Q: What does SevenNet-0 (machine-learned potential) give for Ti₂Ni₄ZnAl [P3̄m1, trigonal] (fixed Hf₂Ni₄ZnAl cell)?
A: The bulk modulus is 109 GPa.